DFT results

Formula  System  Theory  Remark  Dissociation energy at 0 K [eV]
removal of a neutral SiH3 fragment from Ir(SiH3)(CO)4⁺ in vacuum to leave Ir(CO)4⁺  -  ωB97M-V//ωB97X-D3(BJ)  not checked against measurements  1.91
the gas-phase dissociation ZrH2F⁻ → ZrHF + H⁻  -  ωB97M-V//ωB97X-D3(BJ)  not checked against measurements; a ground state's spin is unsure  3.17
the gas-phase dissociation Ag(O2CH)⁺ → Ag + O2CH⁺ (rearranged)  -  ωB97M-V//ωB97X-D3(BJ)  not checked against measurements  1.38
gas-phase dissociation Al(nPr)Cl⁺ → AlCl + nPr⁺ (rearranged)  -  ωB97M-V//ωB97X-D3(BJ)  not checked against measurements  1.79
the gas-phase dissociation HfMeF⁻ → HfF⁻ + CH3  -  ωB97M-V//ωB97X-D3(BJ)  not checked against measurements  3.44
TiF3⁻ formation by gas-phase elimination of atomic F from TiF4⁻  -  ωB97M-V//ωB97X-D3(BJ)  not checked against measurements  6.26
gas-phase dissociation GeCl2(thf)⁺ → GeCl(thf) + Cl⁺  thf: tetrahydrofuran  ωB97M-V//ωB97X-D3(BJ)  not checked against measurements  8.70
gas-phase dissociation Ti(OMe)4⁺ → Ti(OMe)3⁺ + OCH3  -  ωB97M-V//ωB97X-D3(BJ)  not checked against measurements  1.73
ScHCl⁺ + Cl dissociation channel of the isolated, rearranged ScHCl2⁺ ion  -  ωB97M-V//ωB97X-D3(BJ)  not checked against measurements  2.99
gas-phase dissociation TiEtCl3⁻ → TiEtCl2⁻ (rearranged) + Cl  -  ωB97M-V//ωB97X-D3(BJ)  not checked against measurements; unsure, as CCSD(T) disagrees  4.94
the gas-phase dissociation TiF4(thf)⁺ (in loosely held pieces) → TiF3(thf)⁺ + F  thf: tetrahydrofuran  ωB97M-V//ωB97X-D3(BJ)  not checked against measurements  2.32
gas-phase dissociation SiCl3(OMe)⁺ → SiCl3 + OCH3⁺ (rearranged)  -  ωB97M-V//ωB97X-D3(BJ)  not checked against measurements  1.60
the gas-phase dissociation BH2(CO)⁺ → BH2⁺ + CO  -  ωB97M-V//ωB97X-D3(BJ)  not checked against measurements  1.85
gas-phase dissociation Ru(allyl)Br(CO)⁻ → Ru(allyl)(CO)⁻ + Br  -  ωB97M-V//ωB97X-D3(BJ)  not checked against measurements; a ground state's spin is unsure  4.29
MoF3Cl2⁻ formation by gas-phase elimination of atomic F from MoF4Cl2⁻  -  ωB97M-V//ωB97X-D3(BJ)  not checked against measurements  4.01
the gas-phase dissociation AlCl3(C2H4)⁺ (in loosely held pieces) → AlCl2(C2H4)⁺ + Cl  -  ωB97M-V//ωB97X-D3(BJ)  not checked against measurements; DFT may falsely share the charge between the ion's pieces  1.48
the gas-phase dissociation SiOCl(OH)⁺ → SiO(OH) + Cl⁺  -  ωB97M-V//ωB97X-D3(BJ)  not checked against measurements  7.03
gas-phase dissociation BMe(PH3)⁺ (rearranged) → B(PH3) + CH3⁺  -  ωB97M-V//ωB97X-D3(BJ)  not checked against measurements; a structure keeps a stray imaginary mode; a ground state's spin is unsure  7.76
gas-phase dissociation Sn(iPr)(NMe2)2⁺ → Sn(iPr)(NMe2) + NMe2⁺  -  ωB97M-V//ωB97X-D3(BJ)  not checked against measurements; a ground state's spin is unsure; the ion is taken intact, though it has a lower isomer  3.95
gas-phase dissociation PhCHO⁻ → Ph⁻ + HCO  parent molecule: benzaldehyde  ωB97M-V//ωB97X-D3(BJ)  not checked against measurements  3.46
gas-phase dissociation V(OiPr)2⁺ → V(OiPr) + OiPr⁺ (rearranged)  -  ωB97M-V//ωB97X-D3(BJ)  not checked against measurements  3.49
gas-phase dissociation PhCHO⁺ → Ph⁺ + HCO  parent molecule: benzaldehyde  ωB97M-V//ωB97X-D3(BJ)  not checked against measurements  2.93
HfCl3⁺ → Cl⁺ + HfCl2 in the gas phase  -  ωB97M-V//ωB97X-D3(BJ)  not checked against measurements  10.25
SnF3⁺ formation from gaseous SnF4⁺ by neutral loss of F  -  ωB97M-V//ωB97X-D3(BJ)  not checked against measurements  0.63